DFT results

2×1-reconstructed 3C-SiC(001) surface, otherwise fully H-terminated, reaction BH2* → BH* + H* (decomposition of an adsorbed fragment; the group's H moves to a surface Si atom that is bonded to its site) at the two atoms of one dimer (Si-BH2 and bare Si), lateral cell area of 1.52 nm² by r2SCAN+rVV10 (remark: not checked against measurements; other bonds change too; the surface rearranged as it relaxed) => reaction energy -0.15 eV
CH$_{3}$CH(CH$_{3}$)N* → CH$_{3}$C(CH$_{3}$)N* + H* on the Al-terminated NiAl(100) surface by RPBE//rev-vdW-DF2 (remark: not checked against measurements) => reaction energy (each species adsorbed separately) -0.45 eV
amorphous phase of WO$_{3}$, reaction W-O + HF → W-F + H-O of one molecule with one W-O bond, lowest-lying among such bonds considered by PBE0-D3(BJ) on r2SCAN+rVV10 geometries (remark: the same calculation in r2SCAN+rVV10 missed its lab check on reaction energies; a learned potential made the glass; its cells are open ones, with large voids; the search is unsure in glasses with a metal; the attacked bond doesn't fully break) => reaction energy (from the free gas and the empty glass, negative if favourable) -0.98 eV
dissociation of adsorbed cyclo[CH$_{2}$CH$_{2}$CH$_{2}$CH$_{2}$CH$_{2}$CH] into cyclo[CH$_{2}$CH$_{2}$CH$_{2}$CH$_{2}$CHCH]* and H* on Al/Ru-terminated RuAl(110) by r2SCAN+rVV10//rev-vdW-DF2 (remark: not checked against measurements; the slab's lower magnetic state isn't used) => reaction energy (each species adsorbed separately) -0.50 eV
the reaction cyclo[CCCHCHCH]* → CCHCHCHC* on Al-terminated D023-ZrAl3(110) by RPBE//rev-vdW-DF2 (remark: not checked against measurements) => reaction energy (each species adsorbed separately) 0.65 eV
Ir(acac)3* + O* → Ir(CH$_{3}$C(O)CHC(CH$_{2}$)O)(acac)2* + OH* on Ir(100), acac: acetylacetonate by rev-vdW-DF2 (remark: this method puts whole depositions too far uphill) => reaction energy (each species adsorbed separately) -1.68 eV
the reaction Si3H8* + F* → SiH3SiH2SiH2* + HF* on Si-terminated tetragonal MoSi2(112) precovered with 14.5 F per nm², 1.24 nm² cell by RPBE//rev-vdW-DF2 (remark: not checked against measurements; the surface itself rearranges; the layer rearranges into a lower form than its reference; an adsorbed state may be short-lived; the layer rearranges into a higher form than its reference, and a lower one may exist; the layer has a lower arrangement that the search missed; may include a further rebuilding of the surface) => reaction energy (each species adsorbed separately) 1.46 eV
β-Si$_{3}$N$_{4}$(0001) terminated with 6.0 NH$_{2}$ and 6.0 NH groups per nm², reaction N-AlCl2* + NH3 + NH3 → N-AlCl(NH2)* + NH3·HCl (co-reactant's ligand exchange; following N-H* + AlCl3 → N-AlCl2* + HCl; the grafted Al is bonded to one N and two NH2 of the surface), lateral cell area of 1.50 nm² by ωB97M-V//r2SCAN+rVV10 (remark: not checked against measurements; other bonds change too) => reaction energy (from the separated reactants to the adsorbed products, before desorption) -0.42 eV
bare bixbyite-type Y$_{2}$O$_{3}$(111), ligand transfer O* + SO2Cl2 → O-SO2Cl* + Cl*, which hands Cl to a top Y atom (originally bonded to 5 O), A = 1.94 nm² per surface cell by RPBE//r2SCAN+rVV10 (remark: not checked against measurements; the ligand ends on another atom) => reaction energy (from the separated reactants to the product, at the best site found) -3.11 eV
reaction Sc(N(CH3)2)3* + H* → Sc(N(CH3)2)2* + HN(CH3)2* on Sc/Si-terminated ScSi(010) (axes c < a < b) by optB88-vdW//rev-vdW-DF2 (remark: this method puts whole depositions too far uphill) => reaction energy (each species adsorbed separately) 1.28 eV
the reaction SiBrCl3* → SiBrCl2* + Cl* on Si-terminated ZrSi2(021) (axes c < a < b) by rev-vdW-DF2 (remark: not checked against measurements) => reaction energy (each species adsorbed separately) -1.71 eV
GaN(0001), with three Cl for every four top Ga atoms, etch step *GaCl + *N + HF(g) + H2O(g) → *GaCl-F + *N-H + H2O(g), where F is shared with Ga and Ga (HF splitting its H-F bond over GaCl and N, with H2O as the proton's relay), at a site where one N atom starts bonded to Ga at 1.93, Ga at 1.94, Ga at 1.95, Ga at 1.98 Å, 1.05 nm² cell by RPBE//r2SCAN+rVV10 (remark: not checked against measurements; other bonds change too; the polar slab has an unscreened field; the product isn't quite the equation's) => reaction energy (from the separated reactants to the separated products) 1.41 eV, reaction energy (from the separated reactants to the adsorbed products, before desorption) 1.24 eV, desorption energy of the gaseous product 0.16 eV
bare Si$_{0.5}$Ge$_{0.5}$(100) with buckled dimers (p(2×2)), etch step (*Ge)(*GeCl)(*Si)SiCl → (*Ge)(*Si)SiCl2 + *Ge (Cl moving from its neighbour; once the site has reacted with 1 Cl2), 1.22 nm² slab model by r2SCAN+rVV10 (remark: not checked against measurements; one random arrangement of the alloy) => reaction energy 1.17 eV
α-AlF$_{3}$(01$\bar{1}$2), six-coordinated site, ligand transfer F* + AlCl(CH3)2 → Cl* + AlF(CH3)2, which hands Cl to a top Al atom (originally bonded to 6 F; already with 1 Cl in place of as many F), A = 1.92 nm² per surface cell by r2SCAN+rVV10 (remark: not checked against measurements; the ligand ends on another atom) => reaction energy (from the separated reactants to the separated products) 0.13 eV
the reaction Si(CH3)3(OC(CH3)(CHC(CH3)(O)))* → acac* + Si(CH3)3* on Ni(111), acac: acetylacetonate by optB88-vdW//rev-vdW-DF2 (remark: not checked against measurements) => reaction energy (each species adsorbed separately) 0.30 eV
reaction N2H4* → 2 NH2* on Rh(111) precovered with 2.5 Me-amd per nm², 1.57 nm² cell, Me-amd: N,N'-dimethylacetamidinate by RPBE//rev-vdW-DF2 (remark: not checked against measurements) => reaction energy (each species adsorbed separately) -1.22 eV